Simulation summary

Nb3Fe3H (space group Fd-3m) by r²SCAN => V/N 13.1 A^3/atom
La2Nb6W3Te3O36 (space group P-3m1) by r²SCAN => V/N 13.9 A^3/atom